Simulation summary

Tl2O3 (thallium sesquioxide) in R-3m, No. 166 was studied in DFT (r2SCAN), where its density equals 10.25 g/cm³, its energy above competing phases equals 155 meV/atom and its cohesive energy equals 3.17 eV/atom. As measured, Tl2O3 (Ia-3) has a density of 10.19 g/cm³ (288 to 298 K, black form) and a cohesive energy of 3.12 eV per atom (heats of formation). Within r2SCAN+U, CoB2O4 (cobalt metaborate) in I-42d, No. 122 is found to have a largest atomic moment of 2.49 μB, a magnetisation of 0.00 T and a lead of parallel spins over the best other order of -1 meV per magnetic atom.